{"formula": "A15 Nb3Pt", "sg": "#223", "xc": "r²SCAN", "electronic DOS in a window of about ±0.2 eV centered on the Fermi energy [states/eV per atom]": 1.263, "G_VRH [GPa]": 88.40, "E_VRH [GPa]": 233.6, "elastic constant C11 [GPa]": 398.6, "elastic constant C12 [GPa]": 126.9, "elastic constant C44 [GPa]": 65.84}
{"formula": "omega-phase columbium", "case": "+3% uniaxial strain along [1-100], other dimensions held", "xc": "WC", "electronic DOS in a window of about ±0.2 eV centered on the Fermi energy [states/eV per atom]": 0.990, "average band velocity magnitude at E_F [10⁵ m/s]": 4.442, "strain energy [meV/atom]": 11.89, "axial stress under uniaxial loading (tensile positive) [GPa]": 7.216}
{"formula": "HfPd2Au", "sg": "I4/mmm", "xc": "HISS", "electronic DOS in a window of about ±0.2 eV centered on the Fermi energy [states/eV per atom]": 0.248, "average band velocity magnitude at E_F [10⁵ m/s]": 7.810}
{"formula": "cubic PdAl", "sg": "#198", "case": "-1% biaxial strain in the (001) plane", "xc": "MS1", "electronic DOS in a window of about ±0.2 eV centered on the Fermi energy [states/eV per atom]": 0.252, "strain energy [meV/atom]": 2.620, "mean in-plane stress σ_∥ (positive = tensile) [GPa]": -3.075}
{"formula": "tetragonal HfZr2Cu", "sg": "#123", "xc": "r²SCAN", "electronic DOS in a window of about ±0.2 eV centered on the Fermi energy [states/eV per atom]": 0.758, "average band velocity magnitude at E_F [10⁵ m/s]": 2.859, "intraband plasma frequency ω_p (isotropic average) [eV]": 3.284, "bare in-plane plasma frequency ω_p,ab [eV]": 3.499, "in-plane ρ_0 × λ (⊥ c) [10⁻¹⁶ Ω m²]": 16.34}
{"formula": "tetragonal CaZnGa3", "sg": "#119", "xc": "WC", "electronic DOS in a window of about ±0.2 eV centered on the Fermi energy [states/eV per atom]": 0.196}
{"formula": "TaNb3AsBi3", "sg": "Pmm2", "xc": "r2SCAN+SOC", "electronic DOS in a window of about ±0.2 eV centered on the Fermi energy [states/eV per atom]": 0.259}
{"formula": "cubic Pd3Zn", "sg": "#221", "case": "+1.5% biaxial strain in the (001) plane, other dimensions held", "xc": "HSE12", "electronic DOS in a window of about ±0.2 eV centered on the Fermi energy [states/eV per atom]": 0.663, "average band velocity magnitude at E_F [10⁵ m/s]": 4.965, "strain energy [meV/atom]": 5.033, "mean in-plane stress σ_∥ (positive = tensile) [GPa]": 3.842}
{"formula": "cubic TaV4W", "sg": "#216", "xc": "HSE03", "electronic DOS in a window of about ±0.2 eV centered on the Fermi energy [states/eV per atom]": 0.235}
{"formula": "tetragonal Ni2AuSi", "sg": "#123", "case": "on the lattice of Ni2AuGa", "xc": "GGA-PBEsol", "remark": "doubtful", "electronic DOS in a window of about ±0.2 eV centered on the Fermi energy [states/eV per atom]": 0.785, "maximum local spin moment [μ_B]": 0.000, "bare c-axis plasma frequency ω_p,c [eV]": 4.005, "in-plane ρ_0 × λ (⊥ c) [10⁻¹⁶ Ω m²]": 8.121, "ρλ figure of merit for c-axis transport [10⁻¹⁶ Ω m²]": 12.20}
{"formula": "cubic Tl4AsBi3", "sg": "#215", "xc": "PBEsol+D3", "electronic DOS in a window of about ±0.2 eV centered on the Fermi energy [states/eV per atom]": 0.240}
{"formula": "trigonal manganese diselenide (MnSe2)", "sg": "#164", "case": "on the lattice of MnS2", "xc": "rVV10", "electronic DOS in a window of about ±0.2 eV centered on the Fermi energy [states/eV per atom]": 0.616, "average band velocity magnitude at E_F [10⁵ m/s]": 3.384, "spin polarization around the Fermi energy [%]": -32.24, "maximum local spin moment [μ_B]": 2.549, "experiment": "unstrained MnSe2 (pyrite, Pa-3): ordered moment = 5 μB (for Mn)"}
{"formula": "tetragonal Ta2Si3C4Ge", "sg": "#119", "case": "-4.5% biaxial strain in the (110) plane", "xc": "HSE", "electronic DOS in a window of about ±0.2 eV centered on the Fermi energy [states/eV per atom]": 0.371, "mean in-plane stress σ_∥ (positive = tensile) [GPa]": -9.531}
{"formula": "GeNb3C3Sn", "sg": "Pmm2", "case": "+0.5% biaxial strain in the (001) plane", "xc": "r2SCAN+rVV10", "electronic DOS in a window of about ±0.2 eV centered on the Fermi energy [states/eV per atom]": 0.464, "strain energy [meV/atom]": 0.300, "mean in-plane stress σ_∥ (positive = tensile) [GPa]": 0.637}
{"formula": "cubic SrIn5", "sg": "#216", "xc": "WC", "remark": "doubtful", "electronic DOS in a window of about ±0.2 eV centered on the Fermi energy [states/eV per atom]": 0.502}
{"formula": "tetragonal Zr5Ru3", "sg": "#123", "case": "-1.5% uniaxial strain along [110]", "xc": "GGA-PBEsol", "electronic DOS in a window of about ±0.2 eV centered on the Fermi energy [states/eV per atom]": 0.701, "strain energy [meV/atom]": 2.025, "axial stress under uniaxial loading (tensile positive) [GPa]": -2.372}
{"formula": "tetragonal Ta4N3", "sg": "#139", "case": "+2.4% uniaxial strain along [001], other dimensions held", "xc": "TM", "electronic DOS in a window of about ±0.2 eV centered on the Fermi energy [states/eV per atom]": 0.300}
{"formula": "Sc2Zr2CoNiZn2", "sg": "I4mm", "case": "at 2 GPa", "xc": "GGA-PBEsol", "remark": "doubtful: the average over energy may be far from the value at the Fermi level itself, and can even change the other way", "electronic DOS in a window of about ±0.2 eV centered on the Fermi energy [states/eV per atom]": 0.831}
{"formula": "hexagonal Co3Si", "sg": "#194", "case": "-2.4% uniaxial strain along [0001]", "xc": "rVV10", "electronic DOS in a window of about ±0.2 eV centered on the Fermi energy [states/eV per atom]": 1.192, "strain energy [meV/atom]": 8.305, "axial stress under uniaxial loading (tensile positive) [GPa]": -10.25}
{"formula": "rhombohedral Ti2NSb", "sg": "#160", "xc": "HSE12", "electronic DOS in a window of about ±0.2 eV centered on the Fermi energy [states/eV per atom]": 0.291, "average band velocity magnitude at E_F [10⁵ m/s]": 6.488}
{"formula": "SrPdIn", "sg": "C2/m", "xc": "HSE", "electronic DOS in a window of about ±0.2 eV centered on the Fermi energy [states/eV per atom]": 0.503}
{"formula": "tetragonal Ru2Al3", "sg": "#139", "xc": "vdW-DF-C09", "electronic DOS in a window of about ±0.2 eV centered on the Fermi energy [states/eV per atom]": 0.285}
{"formula": "orthorhombic Al3GaN2As2", "sg": "#38", "xc": "HSE", "electronic DOS in a window of about ±0.2 eV centered on the Fermi energy [states/eV per atom]": 0.081}
{"formula": "rhombohedral IrCu5", "sg": "#155", "xc": "HSE12s+SOC", "electronic DOS in a window of about ±0.2 eV centered on the Fermi energy [states/eV per atom]": 0.333}